First-principles data

We ran r2SCAN + Landauer transport on aluminum incorporated on the silicon sublattice at the [1-10]-axis (112) symmetric tilt grain boundary of C11b-phase MoSi2 (number of solute atoms per unit GB area = 4.89 nm⁻²) (remark: this method missed its lab check on pure metals' clean boundaries; may not be converged; sensitive to the cell, as the crystal has few channels) and found that its impurity-induced excess boundary resistance (resistance × area) is 34.8 fΩ m², its Sharvin-corrected specific resistance is 49.7 fΩ m², its mean electron reflectivity is 86.6 % and its areal Landauer conductance is 0.01743 ×10¹⁵ S/m². We ran HSE06 on a vacancy of Si in diamond cubic Si (Fd-3m) (charge +1, spin 1/2, about D2d symmetry, nucleus: Si with 3 Si at 2.34 to 2.40 Å, with the most spin, mean of 4 alike) (remark: the ground state is unsure; may not be the lowest state of this charge; not fully relaxed; not the lowest state that a search found; the isotropic part lacks core polarization) and found that its Fermi-contact hyperfine coupling a for silicon-29 is -113 MHz and its ²⁹Si dipolar hyperfine coupling T (A∥ = a_iso + 2T) is -17.1 MHz. We ran RPBE on the coincidence interface of NiAl(110) with O-terminated α-quartz SiO2(0001) (15:8 supercell match, relative rotation 30°, with the strain (2.9% and 0.8%) applied to SiO2) (remark: the same calculation in r2SCAN missed its lab check; an idealized interface; a lower structure may exist; the partner has distorted; the bare oxygen-rich face may have a lower form; its electronic or magnetic state is unsure) and found that its work of separation, with each side retaining its own interfacial atoms is 4.60 J m⁻². When a Ga atom (neighbours O at 1.82, 1.87 and 1.91 Å; H at 1.55 Å; nearest metal Ga at 3.12 Å; 1.55 Å from the defect) at an O vacancy holding one H (charge -1; as H on metal; the missing O was bonded to 1 In, 1 Ga and 2 Zn; nearest metals Ga at 1.9 Å, Zn at 2.4 Å, Zn at 2.5 Å, In at 2.9 Å and Ga at 3.4 Å) in a-InGaZnO4 (cooling rate 270 K/ps) is calculated with LAK ΔSCF on r2SCAN geometries (remark: not checked against measurements; a learned potential made the glass; it may ionize in a larger cell; metals trap two of the electrons, and in HSE06 such forms are almost never as stable as charge +1; without the cell's charged background, about 0.2 eV higher per unit of positive charge), the Ga 2p chemical shift in binding energy, referenced to the average of all Ga sites in the defect-free film is -0.01 eV. When the gas-phase reaction TiCl3I → TiCl3 + I is calculated with a collision-limit estimate on ωB97M-V//PBE0-D3(BJ) (remark: not checked against measurements; unsure, as CCSD(T) disagrees), the log10 of an upper bound on the high-pressure rate constant in s⁻¹ at 200 °C is -4.3, the log10 of an upper bound on the high-pressure rate constant in s⁻¹ at 300 °C is -0.7 and the log10 of an upper bound on the high-pressure rate constant in s⁻¹ at 400 °C is 1.9. We ran RPBE on a single Cu adatom at an A step (with a square microfacet) of Ru(0001) (remark: the same calculation in r2SCAN+rVV10 missed its lab check on barriers) and found that its migration barrier on the upper terrace, by hopping is 0.096 eV, its E_d for hopping along the lower side of the step edge is 0.442 eV, its E_a for step descent by hopping (initial state at the upper step edge) is 0.324 eV and its Ehrlich–Schwöbel barrier via hopping (saddle-point energy at the step minus that on the terrace) is 0.272 eV. When a pair of neutral S and Hg atoms in vacuum (lowest electronic state found, relative to the separated-atom limit) is calculated with scalar-relativistic PBE0 (remark: not checked against measurements), the energy relative to the separated atoms at R = 0.3 Å is 7517.5 eV, the energy relative to the separated atoms at R = 0.35 Å is 5065.2 eV, the energy relative to the separated atoms at R = 0.4 Å is 3523.7 eV, the energy relative to the separated atoms at R = 0.45 Å is 2502.6 eV, the energy relative to the separated atoms at R = 0.5 Å is 1817.1 eV and the energy relative to the separated atoms at R = 0.6 Å is 1023.5 eV. When the Ti_Ga defect in wurtzite gallium(III) nitride (P63mc, hexagonal) is calculated with HSE06 (remark: this method missed its lab check on levels), the ZPL position for hole capture by a center of charge 0 is 2.99 eV, the d_FC (hole capture, initial charge state 0) is 0.67 eV, the mean phonon energy E_ph for capture of a hole by the 0 charge state is 81 meV, the S (Huang–Rhys, lower bound) for h⁺ capture at q = 0 is 8.3, the classical hole capture barrier from the configuration coordinate diagram (initial charge 0) is 2.02 eV and the emission peak energy for radiative hole capture in charge state 0 is 2.33 eV. We ran r2SCAN+rVV10 on a free-standing fluorite (Fm-3m) CeO2(110) slab with 8 cation layers (surface excess of 2 O per 42 Å² on each side, as peroxo species) (remark: not checked against measurements) and found that its average bond length in cation layer 1 from the surface (averaged over both surfaces) is 2.290 angstrom, its average bond length in cation layer 2 from the surface (averaged over both surfaces) is 2.365 angstrom, its average bond length in cation layer 3 from the surface (averaged over both surfaces) is 2.348 angstrom and its average bond length in cation layer 4 from the surface (averaged over both surfaces) is 2.349 angstrom. When the reaction SiPh(OMe)3 → SiPh(OMe)2* + OMe* (SiPh(OMe)3 = trimethoxy(phenyl)silane) on bare TiN(100) slab (1.16 nm² supercell, gas pressure 10 Pa) is calculated with transition-state theory on rev-vdW-DF2//r2SCAN+rVV10 (remark: this method missed its lab check on sticking probabilities; crowded by its periodic images), the log10 of the rate constant from the adsorbed state in s⁻¹ at 250 °C is 4.8. When FeCl4²⁻ (aq) (tetrahedral, quintet) is calculated with B3LYP-D4/C-PCM with 12 explicit outer waters, the ⟨d(Fe–Cl)⟩ is 2.357 angstrom, the number of hydrogen bonds accepted from the solute by outer-shell water molecules is 0.00 and the total number of HBs accepted from the outer solvating waters is 10. We ran PBEsol on wurtzite GaN with Ca on 16.7% of the cation sites and Ge on 16.7% of the cation sites (stress-free, one quasi-random Ga32Ca8Ge8N48 cell, single domain) (remark: the same calculation in r2SCAN+rVV10 missed its lab check) and found that its piezo coefficient d33 is 4.9 pm/V, its piezo coefficient d31 is -2.4 pm/V, its piezo coefficient d15 is -4.5 pm/V and its effective d33,f of a film clamped by its substrate, along c is 3.17 pm/V. When the reaction Zr* + F* + HNMe2(g) → Zr(NMe2)* + HF(g) at the added Zr atom (originally bonded to 6 F) on β-ZrF4(100) decorated with a single ZrF4 unit (A = 1.54 nm² per surface cell) is calculated with r2SCAN+rVV10 (remark: not checked against measurements), the ΔE of ligand uptake is 0.75 eV. We ran PBEsol ΔSCF on r2SCAN geometries on the C_N–H_i pair in β-silicon nitride (charge 0, on the N site with 3 Si at 1.73 to 1.74 Å, atom: Si with 3 N at 1.73 to 1.74 Å and 1 C at 1.82 Å, 1.8 Å from the defect) (remark: such values missed their lab check; the frozen core may make Si's shifts 10 to 20% too large) and found that its change in silicon 2p binding energy from its perfect-crystal value is -0.42 eV. When the etch step (*O)3SiF + HF(g) → (*O)2SiF2 + *OH (HF breaking the Si-O back bond) on α-cristobalite SiO2(101) surface with a coverage of 4.9 F/nm² (1.63 nm² slab model) is calculated with RPBE//r2SCAN+rVV10 (remark: r2SCAN+rVV10 missed its lab check on barriers), the ΔE‡ relative to the adsorbed reactants is 1.19 eV, the E(TS) − E(separated reactants) is 1.28 eV, the reverse activation barrier is 0.62 eV and the effective activation energy E_a,eff (greatest rise from any state to any later state) is 1.28 eV. We ran HSE06 on the C_O–Vac_O pair in alpha-aluminium oxide (R-3c, rhombohedral) (charge +1, spin 1/2, about C1 symmetry, nucleus: Al with 4 O at 1.77 to 2.03 Å and 1 C at 1.87 Å, 1.87 Å from the atom with the most spin) and found that its ²⁷Al nuclear quadrupole coupling constant (NQCC) is -16.8 MHz, its η_EFG is 0.46, its net spin within the atom's Voronoi cell is 0.005 electrons, its s-orbital spin population in the atom's PAW sphere is -0.003 electrons, its integrated p spin density inside the atomic PAW sphere is -0.001 electrons and its atomic d spin population ρ_d (PAW sphere) is 0.005 electrons. When an unsupported 5-cation-layer (111) slab cleaved from ferroelectric o-ZrO2 (Pca21) (polar axis ∥ c, H2O adsorbed on both sides (4 per side per 46 Å² cell), the positive side losing 1 H⁺ per cell to the negative side) is calculated with r2SCAN+rVV10 (remark: not checked against measurements), the average M–O_3c bond length on the negative polar face is 2.13 angstrom, the average Bader charge of 3-fold cation-coordinated oxygen at the negatively polarized surface is -1.32 e, the average M–O_4c bond length on the negative polar face is 2.19 angstrom, the average Bader charge of 4-fold cation-coordinated oxygen at the negatively polarized surface is -1.34 e, the average cation–OH bond length for 1-fold coordinated OH on the negative polar surface is 2.18 angstrom and the ⟨q_Bader⟩ for OH coordinated by 1 cation on the negative polar face is -0.69 e. When polar orthorhombic (Pca21) HfO2 with Ce on 6.25% of the cation sites ((111) film at -1% biaxial strain, one quasi-random Hf30Ce2O64 cell) is calculated with r2SCAN (remark: not checked against measurements), the a is 5.240 angstrom, the unit-cell parameter b is 5.044 angstrom and the c-axis length is 5.078 angstrom. We ran optB88-vdW//rev-vdW-DF2 on dissociation of adsorbed COH into CO* and H* on Si-terminated NbSi2(10-12) (remark: not checked against measurements) and found that its reaction energy for separately adsorbed reactants and products is -0.95 eV. When an isolated pair of neutral Ti and Rh atoms (lowest electronic state found, head-on collision, by centre-of-mass energy) is calculated with scalar-relativistic LDA (remark: not checked against measurements), the minimum interatomic separation R_min in a collision at 1 eV is 1.455 angstrom, the minimum interatomic separation R_min in a collision at 3 eV is 1.422 angstrom, the minimum interatomic separation R_min in a collision at 10 eV is 1.338 angstrom, the minimum interatomic separation R_min in a collision at 30 eV is 1.201 angstrom, the minimum interatomic separation R_min in a collision at 100 eV is 0.996 angstrom and the minimum interatomic separation R_min in a collision at 300 eV is 0.796 angstrom. When Zn–O bond scission in Zn(OH)(H2O)2–OSn(OH)3 by the OH⁻ ion in water (cluster model of In-, Ga-, Zn- or Sn-based oxides like IGZO or ITO) (with 3 extra water molecules treated explicitly, 1 mol L⁻¹ etchant, via hydrolysis) is calculated with ωB97M-V/SMD//B3LYP-D4 (remark: this method missed its lab check; includes the metal's uptake of water; the metal may hold too few waters; forms with a further bridge, which can be much lower, were left out), the electronic energy of the entrance-channel complex relative to the separated-reactant asymptote is -209.3 kJ/mol, the electronic barrier to Zn–O bond scission measured from the separated reactants is -156.7 kJ/mol and the ΔE_el(separated reactants → product complex) is -167.0 kJ/mol. When diffusion of the Ni self-interstitial along the coincidence interface of Si-terminated NiSi2(111) with Ti-terminated TiN(111) (7:12 supercell match, relative rotation 10.9°, with the strain (-2.8% and -2.8%) applied to TiN) is calculated with PBEsol (remark: the same calculation in r2SCAN missed its lab check; an idealized interface), the segregation energy referenced to the identical defect in bulk NiSi2 (negative values favor segregation) is -1.71 eV. We ran optB88-vdW//rev-vdW-DF2 on SiBr2I2 adsorbed on the Si-terminated HfSi(210) surface (b < c < a) (remark: the same calculation in rev-vdW-DF2 missed its lab check; an adsorbate has partly split; some starts fell apart, so it may be short-lived) and found that its adsorption energy (negative values indicate binding) is -3.32 eV and its ΔE_form (ref. HBr(g), SiH4(g), HI(g), H2(g)) is -6.22 eV. When NH3OH⁺ dissolved in water (singlet, protonated at O on N and amine N; ligand, in any protonation state: hydroxylamine) is calculated with ωB97M-V/SMD//B3LYP-D4 with no outer waters, the partial charge on the most negative donor atom from intrinsic atomic orbital analysis is -0.45 e and the net atomic charge of the most positive H from IAO population analysis is 0.448 e.